Computed values

[r²SCAN] Sc4Rh7Ge6 (Im-3m), (111) surface plane: surface energy = 1.67 J/m²
[r²SCAN] Ba6Sb3O2 (I4/mmm), (001) surface plane: surface energy = 0.25 J/m²
[r²SCAN+rVV10] LiGeSbTe3 (P3m1), (10-13) surface plane: surface energy = 0.38 J/m²
[r²SCAN] Ti5N2 (C2/c), (11-1) surface plane: surface energy = 2.40 J/m²